We ran r2SCAN meta-GGA on SrMgAg$_{2}$ intermetallic [#194] and found that its unscreened plasma energy of free electrons is 5.60 eV, its least unscreened plasma energy over polarisations is 4.23 eV, its lowest plasmon is 4.31 eV, its width of clear window above plasmon is 0.00 eV, its plasmonic quality −ε1/ε2 at 633 nm is 2.0 and its sunlight absorbed by an opaque piece is 22 %.